Within DFT-r2SCAN, LiSe in Cmce, No. 64 (remark: doubtful: it relaxed to a cell whose proportions differ from the given one's by over 8%) is found to have a volume of 19.7 Å^3/atom.
TaCu2Al in Cmmm, No. 65 was studied in DFT-HSE06, where its calculated band gap equals 0.00 eV.
Within MACE-MPA-0 (machine-learned potential), Ti2NbMo5 in C2/m is found to have an isotropic shear modulus μ (Hill approximation) of 72.72 GPa, a polycrystalline Young's modulus (Hill) of 197.0 GPa, a Poisson's ratio (Voigt–Reuss–Hill average) of 0.354, a longitudinal acoustic velocity (polycrystalline average) of 6.124 km/s, a transverse elastic wave velocity in the polycrystal of 2.907 km/s and a Debye temperature (elastic) of 385.4 K.
Within SevenNet-0 (machine-learned potential), MgCdMn4Te6 in P3m1, No. 156 (remark: not the ground state) is found to have a bulk modulus B0 of 36 GPa.
Within DFT-PBEsol, RuIn3 in P4_2/mnm, No. 136 (strained +2.4% in shear between [001] and [110]) is found to have a strain-induced change in total energy of 2.670 meV atom⁻¹ and a stress in shear of 1.616 GPa.
Within evGW@r²SCAN, Ti3GeO8 in Pmmm is found to have a calculated Eg (direct) of 3.759 eV.
Within HSEsol, Ge2TeSe6 in C2/m, No. 12 is found to have a calculated band gap of 0.00 eV.
Within HSE06+D3(BJ), Sr2GaAl in R3m, No. 160 (remark: doubtful) is found to have a ⟨vF⟩ of 3.301 10⁵ m/s.